{"compound": "excess Fe atom in non-crystalline InGaZnO4", "system": "EF = E_CBM − Eg/2", "method": "HSE06 on r2SCAN geometries", "remark": "not checked against measurements; a learned potential made the glass", "lowest-energy charge state [e]": 3}
{"compound": "In-Ga-Zn oxide (amorphous, 4:1:1 metal atomic ratio)", "system": "O atom (of those within 4 Å) whose 1s level changes most at interstitial H (charge -1)", "method": "LAK ΔSCF on r2SCAN geometries", "remark": "not checked against measurements; a learned potential made the glass; without the cell's charged background, about 0.2 eV higher per unit of positive charge; some sites aren't minima in HSE06; some sites include a lasting rearrangement of the glass; most sites probably have a lower form", "mean O 1s core-level binding-energy shift over the 3 sites bonded to 3 In (relative to the O mean in the defect-free film) [eV]": -0.30, "mean O 1s core-level binding-energy shift over the 4 sites bonded to 4 In (relative to the O mean in the defect-free film) [eV]": -0.20, "chemical shift of the O 1s binding energy with respect to its average in the defect-free film, averaged over the 3 O atoms bound to 1 In and 2 Ga [eV]": 0.39}
{"compound": "HfO2 (monoclinic, P21/c) with La on 12.5% of the cation sites, charge-balancing vacancies on 3.12% of the O sites and the dopants occupying adjacent cation planes in turn, normal to the polar phase's a axis", "system": "no applied stress or strain, modeled with a Hf28La4O62 cell", "method": "r2SCAN+rVV10", "effective CN of La": 6.3, "average bond length of La [Å]": 2.405, "effective CN of Hf": 6.4, "average bond length of Hf [Å]": 2.119, "effective CN of O": 3.2, "average bond length of O [Å]": 2.133}
{"compound": "a shorted capacitor of polar (Pca21) Hf0.5Zr0.5O2 (001) between Ta-ended TaN(111) electrodes", "system": "8 cation planes thick, ordered alloy, rock-salt TaN strained to fit the film, abrupt single-domain model, polarization counted from cubic fluorite, with 1/2 O added and 1/2 H added for each outermost cation at its top interface, polarized toward the top interface", "method": "TASK on r2SCAN+rVV10 geometries", "remark": "not checked against measurements; an electrode reconstructed; an electrode reconstructed in the reference capacitor", "n-type Schottky barrier shift at the top interface with respect to the stoichiometric case [eV]": -0.58}
{"compound": "GeO2 in non-crystalline form", "system": "reaction Ge-O + CH3OH → Ge-OCH3 + H-O of one molecule with one Ge-O bond, post-reaction structure for one scissile bond (1.75 Å, chosen for a low TS), attacked Ge center bound to 4 O, leaving-group O to 2 Ge at 113° to the scissile bond", "method": "r2SCAN+rVV10", "remark": "a learned potential made the glass; the attacked bond doesn't fully break", "Ge–O distance (attacked atom to leaving atom) [Å]": 2.13, "internuclear distance r between the attacked germanium and the oxygen of the attacking molecule [Å]": 1.77, "r(O_mol···H_transferred) [Å]": 1.99, "distance between the leaving-group oxygen and the transferring hydrogen [Å]": 0.98}
{"compound": "In-Ga-Zn oxide (amorphous, 2:1:2 metal atomic ratio)", "system": "O atom (of those within 4 Å) whose 1s level changes most at an O vacancy holding two H (charge 0)", "method": "r2SCAN ΔSCF", "remark": "not checked against measurements; a learned potential made the glass; some sites include a lasting rearrangement of the glass", "O 1s core-level shift (CLS) averaged over 7 sites and referenced to the mean O binding energy in the defect-free film [eV]": -0.07, "O 1s binding energy minus its mean over O atoms in the defect-free film, lowest of 7 sites [eV]": -0.78, "ΔBE(O 1s) relative to the O mean in the defect-free film (max of 7 sites) [eV]": 0.74, "1σ of the O 1s CLS (N = 7 sites) [eV]": 0.51}
{"compound": "monoclinic HfO2", "space_group": "P21/c, no. 14", "system": "(Y_Hf–Cu_i) defect complex, charge -1, spin 1/2, about C1 symmetry, nucleus: O with 4 Hf at 2.10 to 2.32 Å and 1 Cu at 2.19 Å, 2.19 Å from the atom with the most spin", "method": "HSE06", "remark": "this charge is never the stable one", "¹⁷O hyperfine coupling (Axx + Ayy + Azz)/3 [MHz]": -52.8, "anisotropic part b of the ¹⁷O hyperfine interaction (A∥ = a_iso + 2b) [MHz]": -10.5, "¹⁷O CQ [MHz]": 1.35, "ηQ": 0.42, "Voronoi atomic spin population ρ [electrons]": 0.074, "PAW-sphere s spin population of the atom [electrons]": 0.006}
{"compound": "Cu on the Si site at the tetragonal WSi2(110)/Si-terminated 3C-SiC(111) coincidence interface", "system": "one impurity atom per 0.71 nm², near-coincidence match of 4:9 surface cells, in-plane rotation 0.2°, misfit accommodated by straining SiC -1.7% and -2.5%", "method": "RPBE", "remark": "not checked against measurements; an idealized interface, with no sites tried inside the SiC", "impurity segregation energy at the most favourable site with respect to a substitutional lattice site in bulk WSi2 (negative = exothermic) [eV]": 0.23}